r2SCAN (Freysoldt) run on four-coordinate vacancy with two Sc neighbors in HfO2 at a relative chemical potential Δμ(O) of −2 eV finished: lattice relaxation energy for the first electron = 1.06 eV, optical ionization energy of the first trapped electron = 2.50 eV